Simulation summary

Compound & Functional & Remark & d_TS(C-H), breaking bond [Å] & Transition-state imaginary-mode wavenumber with immobile slab atoms, sign dropped [cm-1] & net Bader charge of the adsorbate at the transition state [e] & ΔE_ZPE‡ for the forward reaction [eV] \\
\hline
splitting of surface-bound Ti(CH3)2 into surface-bound Ti(CH2)(CH3) and one hydrogen adatom on the silicon/titanium-terminated (131) face of C54 TiSi2 (a-axis shortest, c-axis longest) & rev-vdW-DF2 & the barrier may be too low, as DFT didn't follow the whole path & 1.69 & 980 & -0.15 & -0.15 \\